Computed values

- substrate-free HfO2 film 6 cation layers thick, cut parallel to the (-111) plane of the monoclinic P21/c crystal, bare, doped with 1 La for Hf and 1 F for O per 44 Å² cell, dopants in the middle layers: PBEsol on r2SCAN+rVV10 geometries (remark: not checked against measurements) solution energy (taking up hexagonal La2O3 and HF and giving off monoclinic HfO2 and H2O) 0.289 eV per La, absolute value of the change in the vacuum potential jump on dopant incorporation 0.38 eV